formula, system, method, remark, "out-of-plane polarization Pz of the film's central structure, evaluated at zero field with the nonpolar layered hexagonal phase as the reference [μC cm⁻²]", electric displacement field at the center of the film [μC cm⁻²], mid-film ε⊥ (vs. bulk clamped to the film's in-plane lattice) [%]
hexagonal wurtzite Zn0.67Mg0.33O(0001) slab between the C-terminated (111) surfaces of two TiC electrodes shorted together, "8-cation-layer film, minority cations ordered in zigzag chains, rocksalt TiC electrodes strained to the film lattice, monodomain", r2SCAN+rVV10, not checked against measurements; the electrode is strained by up to 6.1%; an electrode reconstructed; an interface reacted, 78.6, 76.3, -0.5